First-principles data

## bare anatase TiO2(101), surface Ti atom (bonded to 5 O, and to O of the adsorbate; 0.8 Å below the adsorbate-free surface's top heavy atom; one of 2 alike) beside intact adsorbed RuO4, coverage 0.86 per nm²
r2SCAN ΔSCF on r2SCAN+rVV10 geometries results
remark: its lab check passed, but had no case like this; less sure for a transition metal in a compound
Ti 2p3/2 core-level shift with respect to the substrate line: -0.11 eV
Ti 2p3/2 BE shift from the substrate line (initial-state part only): -0.32 eV
final-state component of the Ti 2p3/2 CLS (referenced to the substrate line): 0.21 eV